DFT results

Formula & Symmetry & Functional & Near-Fermi-level density of states (DOS, window half-width ≈ 0.4 eV) [states/eV per atom] \\
\hline
Cu2GeS3 & Imm2 & SCAN & 0.116 \\
rock-salt TiN & Fm-3m & v2-sregTM & 0.421 \\